Computed values

LuGa2AlO6 in R3 was studied in SevenNet-l3i5 (machine-learned potential), where its frequency of the lowest Γ-point optical mode (negative values denote imaginary frequencies) equals 132.2 cm-1.

Within PBEsol, Cd2SSe in P3m1 is found to have a frequency of the lowest Γ-point optical mode (negative values denote imaginary frequencies) of 36.91 cm-1.

PbH2 (lead dihydride) in Pnma, no. 62 was studied in PBEsol, where its frequency of the lowest Γ-point optical mode (negative values denote imaginary frequencies) equals -335.6 cm-1.

Within PBEsol, HfO8Si2Sn in Immm, no. 71 is found to have a frequency of the lowest Γ-point optical mode (negative values denote imaginary frequencies) of 58.61 cm-1, a mean clamped-ion dielectric constant of 4.208 and a n_avg (long-wavelength limit, mean over directions) of 2.051.

Within MACE-MPA-0 (machine-learned potential), O8Si2SnTi in Immm, no. 71 is found to have a frequency of the lowest Γ-point optical mode (negative values denote imaginary frequencies) of 128.3 cm-1.

SSeZr in P3m1, no. 156 was studied in optB88-vdW, where its frequency of the lowest Γ-point optical mode (negative values denote imaginary frequencies) equals 110.2 cm-1.

Within PET-OMat-S (machine-learned potential), Al2NP in P3m1, no. 156 (under +2.25% shear between [0001] and [1-100]) is found to have a frequency of the lowest Γ-point optical mode (negative values denote imaginary frequencies) of 146.1 cm-1.

As2Te3 (arsenic telluride) in C2/m, no. 12 was studied in PBE+D3(BJ), where its frequency of the lowest Γ-point optical mode (negative values denote imaginary frequencies) equals 47.30 cm-1.

AlPO4 (aluminum phosphate) in I-4, no. 82 was studied in r2SCAN, where its frequency of the lowest Γ-point optical mode (negative values denote imaginary frequencies) equals 126.2 cm-1.

Within PET-OMat-S (machine-learned potential), MgO3Ru in R-3, no. 148 is found to have a frequency of the lowest Γ-point optical mode (negative values denote imaginary frequencies) of 132.1 cm-1.

Within LDA, BaO6PbZr2 in Pm, no. 6 is found to have a frequency of the lowest Γ-point optical mode (negative values denote imaginary frequencies) of -50.56 cm-1.

Within PET-MAD-S 1.6 (machine-learned potential), C7NbTa6 in R-3m, no. 166 is found to have a frequency of the lowest Γ-point optical mode (negative values denote imaginary frequencies) of 60.91 cm-1.